First-principles data

Crystal, Symmetry, Theory, Result
Cu₅Au₄Zn, C2/m, r²SCAN, "electrons per atom (filled shells, Cu 3d) 9.8; band centre from the Fermi level (filled shells, Cu 3d) -2.69 eV; electrons per atom (filled shells, Au 5d) 9.7; band centre from the Fermi level (filled shells, Au 5d) -5.09 eV; electrons per atom (filled shells, Zn 3d) 10; band centre from the Fermi level (filled shells, Zn 3d) -7.82 eV"
Cs3Hg2Cl2F5, I4/mmm, r²SCAN+rVV10, "electrons per atom (filled shells, F 2p) 5.8; band centre from the valence band top (filled shells, F 2p) -2.39 eV"
V₄Rh₅Sb₅, I4̄, r²SCAN, "electrons per atom (filled shells, V 3d) 3.8; band centre from the valence band top (filled shells, V 3d) -1.59 eV; electrons per atom (filled shells, Rh 4d) 8.4; band centre from the valence band top (filled shells, Rh 4d) -3.06 eV; electrons per atom (filled shells, Sb 5s) 1.6; band centre from the valence band top (filled shells, Sb 5s) -9.81 eV"
CaAg₂Al, R3̄m, r²SCAN, "electrons per atom (filled shells, Ag 4d) 9.8; band centre from the Fermi level (filled shells, Ag 4d) -5.39 eV; electrons per atom (filled shells, Al 3p) 3.0; band centre from the Fermi level (filled shells, Al 3p) -2.34 eV"
Ca₄PI₅, C2/m, r²SCAN+rVV10, "electrons per atom (filled shells, P 3p) 5.0; band centre from the valence band top (filled shells, P 3p) -0.56 eV; electrons per atom (filled shells, I 5p) 5.7; band centre from the valence band top (filled shells, I 5p) -2.46 eV"
BaAu₂Bi₂, P4/nmm, r²SCAN+rVV10, "electrons per atom (filled shells, Bi 6p) 3.8; band centre from the Fermi level (filled shells, Bi 6p) -3.10 eV"
KV₁₀S₁₆, P2/c, r²SCAN, "electrons per atom (filled shells, K 3p) 6.0; band centre from the Fermi level (filled shells, K 3p) -13.94 eV; electrons per atom (filled shells, V 3d) 3.7; band centre from the Fermi level (filled shells, V 3d) -2.38 eV; electrons per atom (filled shells, S 3p) 4.6; band centre from the Fermi level (filled shells, S 3p) -3.70 eV"
InSbSe3, Cmc21, r²SCAN+rVV10, "electrons per atom (filled shells, Se 4p) 4.5; band centre from the valence band top (filled shells, Se 4p) -2.99 eV"
CaRh₃Sn₆, Cmcm, r²SCAN, "electrons per atom (filled shells, Rh 4d) 8.5; band centre from the Fermi level (filled shells, Rh 4d) -2.91 eV; electrons per atom (filled shells, Sn 5s) 1.5; band centre from the Fermi level (filled shells, Sn 5s) -7.63 eV; electrons per atom (filled shells, Sn 5p) 2.6; band centre from the Fermi level (filled shells, Sn 5p) -3.39 eV"
Na₂Ni₂B₁₂O₂₁, C2/c, r²SCAN+U, "electrons per atom (filled shells, Ni 3d) 8.2; band centre from the valence band top (filled shells, Ni 3d) -2.30 eV; electrons per atom (filled shells, B 2p) 1.1; band centre from the valence band top (filled shells, B 2p) -5.60 eV; electrons per atom (filled shells, O 2p) 4.9; band centre from the valence band top (filled shells, O 2p) -3.72 eV"
Bi2Sn6Se9, Cmcm, r²SCAN+rVV10, "electrons per atom (filled shells, Se 4p) 4.5; band centre from the valence band top (filled shells, Se 4p) -3.24 eV"
Ca4Pd2AgAu, R-3m, r²SCAN, "electrons per atom (filled shells, Pd 4d) 9.7; band centre from the Fermi level (filled shells, Pd 4d) -2.76 eV; electrons per atom (filled shells, Ag 4d) 9.9; band centre from the Fermi level (filled shells, Ag 4d) -5.24 eV; electrons per atom (filled shells, Au 5d) 9.8; band centre from the Fermi level (filled shells, Au 5d) -4.95 eV"
La2MgRh5B2, P4/mbm, r²SCAN, "electrons per atom (filled shells, La 5d) 2.3; band centre from the Fermi level (filled shells, La 5d) -3.17 eV; electrons per atom (filled shells, La 4f) 0.3; band centre from the Fermi level (filled shells, La 4f) -2.30 eV; electrons per atom (filled shells, Rh 4d) 8.3; band centre from the Fermi level (filled shells, Rh 4d) -2.70 eV"
Sr₂RhPtGa₄, Amm2, r²SCAN, "electrons per atom (filled shells, Ga 4p) 2.3; band centre from the Fermi level (filled shells, Ga 4p) -2.82 eV"
BaLaSb₂S₆, P2₁/c, r²SCAN+rVV10, "electrons per atom (filled shells, Ba 5p) 6.0; band centre from the valence band top (filled shells, Ba 5p) -12.76 eV; electrons per atom (filled shells, La 5d) 1.8; electrons per atom (filled shells, La 4f) 0.2; band centre from the valence band top (filled shells, La 4f) -1.94 eV; electrons per atom (filled shells, Sb 5s) 1.8"
K₂CoCl₄F₂, C2/m, r²SCAN+U, "electrons per atom (filled shells, K 3p) 6.0; band centre from the valence band top (filled shells, K 3p) -11.34 eV; electrons per atom (filled shells, Co 3d) 7.0; band centre from the valence band top (filled shells, Co 3d) -3.82 eV; electrons per atom (filled shells, Cl 3p) 5.5; band centre from the valence band top (filled shells, Cl 3p) -1.62 eV"
RhIr₅B₄, C2/m, r²SCAN, "electrons per atom (filled shells, Rh 4d) 8.1; band centre from the Fermi level (filled shells, Rh 4d) -3.81 eV; electrons per atom (filled shells, Ir 5d) 7.8; band centre from the Fermi level (filled shells, Ir 5d) -4.02 eV; electrons per atom (filled shells, B 2p) 2.4; band centre from the Fermi level (filled shells, B 2p) -5.43 eV"
C₁₈H₃₂CdN₆O₆S₂, P1̄, r²SCAN+rVV10, "electrons per atom (filled shells, N 2p) 4.0; band centre from the valence band top (filled shells, N 2p) -4.58 eV; electrons per atom (filled shells, H 1s) 0.6; band centre from the valence band top (filled shells, H 1s) -5.61 eV; electrons per atom (filled shells, Cd 4d) 10; band centre from the valence band top (filled shells, Cd 4d) -6.10 eV"
Hg₂ReF₆, P3̄1m, r²SCAN+rVV10, "electrons per atom (filled shells, Hg 5d) 10; band centre from the Fermi level (filled shells, Hg 5d) -6.17 eV; electrons per atom (filled shells, Re 5d) 3.9; band centre from the Fermi level (filled shells, Re 5d) -5.50 eV; electrons per atom (filled shells, F 2p) 5.5; band centre from the Fermi level (filled shells, F 2p) -5.36 eV"
CaPd3In5, Cmcm, r²SCAN, "electrons per atom (filled shells, Pd 4d) 9.4; band centre from the Fermi level (filled shells, Pd 4d) -3.19 eV; electrons per atom (filled shells, In 5s) 1.1; band centre from the Fermi level (filled shells, In 5s) -5.85 eV; electrons per atom (filled shells, In 5p) 2.1; band centre from the Fermi level (filled shells, In 5p) -3.22 eV"
SrPdGaAl, R3m, r²SCAN, "electrons per atom (filled shells, Al 3p) 2.4; band centre from the Fermi level (filled shells, Al 3p) -2.67 eV"
PuTaO6, C2/m, r²SCAN+U, "electrons per atom (filled shells, Pu 6d) 1.5; band centre from the valence band top (filled shells, Pu 6d) -3.30 eV; electrons per atom (filled shells, Pu 5f) 4.6; band centre from the valence band top (filled shells, Pu 5f) -2.11 eV; electrons per atom (filled shells, Ta 5d) 2.2; band centre from the valence band top (filled shells, Ta 5d) -3.56 eV"
AuAsP₂O₈, C2/m, r²SCAN, "electrons per atom (filled shells, P 3p) 1.0; band centre from the valence band top (filled shells, P 3p) -7.04 eV; electrons per atom (filled shells, O 2p) 4.9; band centre from the valence band top (filled shells, O 2p) -4.69 eV"
Hf4GaP, I422, r²SCAN, "electrons per atom (filled shells, P 3p) 3.6; band centre from the Fermi level (filled shells, P 3p) -4.31 eV"